{"formula": "clean AlAs(110) surface", "case": "neutral B atom on Al's site, surface cell area 1.36 nm²", "xc": "HSE06-D3(BJ)//r2SCAN+rVV10", "remark": "r2SCAN+rVV10 missed its lab check", "surface segregation energy from the 6th atomic layer, negative if favorable [eV]": -0.32, "E(layer 2) − E(layer 6) [eV]": -0.08, "segregation energy, 6th atomic layer → 3rd atomic layer (negative = favourable) [eV]": -0.04, "fourth-layer segregation energy, referenced to the sixth layer, negative if favourable [eV]": -0.03}
{"formula": "amorphous Ga2O3", "case": "O atom (bonded to 3 Ga; 2.64 Å from the defect) at an O vacancy (charge 0; the missing O was bonded to 3 Ga; nearest metals Ga at 1.5 Å, Ga at 1.6 Å, Ga at 2.1 Å, Ga at 3.2 Å and Ga at 3.4 Å)", "xc": "LAK on r2SCAN geometries", "remark": "such values missed their lab check; a learned potential made the glass", "nuclear quadrupole coupling constant C_Q of ¹⁷O [MHz]": 6.79}
{"formula": "alpha-Al2O3", "sg": "R-3c", "case": "interstitial Ni, charge +2, spin 1, about S6 symmetry, nucleus: Al with 6 O at 1.81 to 2.08 Å, 2.83 Å from the atom with the most spin, mean of 6 alike", "xc": "r2SCAN on HSE06 geometries", "remark": "the isotropic part lacks core polarization", "isotropic ²⁷Al HFCC [MHz]": -1.13, "b(²⁷Al) = (A_∥ − A_iso)/2 [MHz]": 0.75}
{"formula": "C-type Sc2O3", "case": "interstitial cobalt atom", "xc": "r2SCAN", "remark": "a lower state may be missing", "number of unpaired electrons in the +4 charge state": 1, "number of unpaired electrons in the +3 charge state": 0.0, "number of unpaired electrons in the +2 charge state": 3, "number of unpaired electrons in the +1 charge state": 2, "number of unpaired electrons in the -1 charge state": 0.0, "number of unpaired electrons in the -2 charge state": 1}
{"formula": "amorphous ternary oxide containing indium and gallium in a mole ratio of 2 to 1", "case": "metal with the most spin at an O vacancy (charge +1)", "xc": "r2SCAN", "remark": "not checked against measurements; a learned potential made the glass; this method's Ga and In couplings were 30 to 70% too small in two measured radicals; the isotropic part lacks core polarization; such forms are almost never the stable ones; most sites may ionize in a larger cell; some sites aren't minima in HSE06", "isotropic ¹¹⁵In hyperfine coupling, mean over 10 sites where that is In [MHz]": 2413, "Fermi-contact term of the ¹¹⁵In hyperfine interaction (lowest value among 10 sites where that atom is In) [MHz]": 1479, "highest ¹¹⁵In Fermi contact hyperfine coupling over 10 sites where the metal in question is In [MHz]": 4152, "1σ of the ¹¹⁵In Fermi-contact hyperfine coupling across 10 sites where that is In [MHz]": 900, "¹¹⁵In isotropic hfc, mean over 6 sites where it bonds to 4 O [MHz]": 2532, "¹¹⁵In isotropic hfc, mean over 3 sites where it bonds to 5 O [MHz]": 2006}
{"formula": "H loss from SiHCl3* to form SiCl3* and H* on the Si-terminated (111) facet of C54-type TiSi2 already bearing 5.9 I adatoms per nm²", "case": "1.36 nm² surface supercell", "xc": "RPBE//rev-vdW-DF2", "remark": "the layer has a lower arrangement that the search missed; the barrier may be too high, as the path starts above the reactants' lowest state; the surface itself rearranges; the layer rearranges into a higher form than its reference, and a lower one may exist; the clean surface's value is doubtful", "E_TS(covered) − E_TS(clean), both relative to the gas phase [eV]": 2.54}
{"formula": "Si2N2O", "sg": "#36", "case": "helium hopping between interstitial positions, path: the lowest for long-range travel along one line, charge 0", "xc": "HSE06", "remark": "not checked against measurements", "minimum eigenvalue of ΔP_ij = P_ij(saddle) − ⟨P_ij(ground state)⟩, averaged over orientations, P being the elastic dipole tensor (positive for expansion) [eV]": -0.6, "middle principal value of the elastic dipole difference between the transition state and the orientational average of the ground state, positive for expansion [eV]": 0.1, "largest principal value of the saddle-point elastic dipole tensor relative to the orientationally averaged ground-state dipole tensor (positive for lattice expansion) [eV]": 3.0}
{"formula": "Si32P4O74 supercell representing PSG with Si/P = 8", "case": "reaction Si-O + H2S → Si-SH + H-O of one molecule with one Si-O bond, with the unreacted molecule near a typical 1.61 Å bond between the Si to be attacked (4 O neighbors) and the leaving O (2 Si neighbors, bond angle 158°)", "xc": "r2SCAN+rVV10", "remark": "the glass is a bond-switching model", "Bader atomic charge Q of the attacked silicon centre [e]": 3.27, "leaving O Bader charge [e]": -1.64, "Bader charge q of the S from the incoming molecule [e]": 0.02, "partial charge (Bader) on the transferred H [e]": 0.02}
{"formula": "amorphous ternary oxide containing gallium and zinc in a mole ratio of 1 to 2", "case": "Zn atom (bonded to 4 O; 3.71 Å from the defect) at an O vacancy with one H 4.0 Å away (charge -1; as H on metal; the missing O was bonded to 1 Ga and 2 Zn; the metals nearest to the vacant site are Zn at 1.4 Å, Zn at 1.7 Å, Ga at 2.1 Å, Ga at 3.1 Å and Zn at 3.2 Å)", "xc": "HSE06 on r2SCAN geometries", "remark": "such values missed their lab check; a learned potential made the glass; metals trap two of the electrons, and in HSE06 such forms are almost never as stable as charge +1", "⁶⁷Zn C_Q [MHz]": 44.6}
{"formula": "MgZnSe2", "sg": "#115", "case": "niobium incorporated on the zinc sublattice, alloy with an ordered atomic arrangement", "xc": "r2SCAN+rVV10 with HSE06 band edges", "remark": "less sure for a partly filled d or f shell; a charge may not be stable; an unsure finite-size correction; the host's gap may be too narrow", "ε(+3/+2) − E_v [eV]": 0.22, "E_c − ε(+3/+2) [eV]": 2.72}
{"formula": "zinc-blende GaP", "case": "barium incorporated on the gallium sublattice", "xc": "DD-RSH-CAM", "remark": "this method missed its lab check", "maximum stable charge state [e]": 1, "lower end of the stable charge-state range [e]": -1}
{"formula": "amorphous In-Ga-Zn oxide (In:Ga:Zn = 1:3:2)", "case": "O atom (bonded to 2 Ga and 2 Zn at 1.89 to 2.32 Å), defect-free, quenched sample 6", "xc": "HSE06 on r2SCAN geometries", "remark": "such values missed their lab check; a learned potential made the glass", "nuclear quadrupole coupling constant C_Q of ¹⁷O [MHz]": 3.35}